Within HSE06 hybrid DFT, Ag4AlGa3Se8 (C2, No. 5) is found to have an average nearest-neighbor distance at the 4-coordinate Se site of 2.542 angstrom.
Hf2Se3 (C2/m, No. 12) was studied in r2SCAN meta-GGA, where its average nearest-neighbor distance at the 4-coordinate Se site equals 2.683 angstrom.
HAlSeO5 (C2/c, No. 15) was studied in HSE06 hybrid DFT, where its average nearest-neighbor distance at the 4-coordinate Se site equals 1.631 angstrom.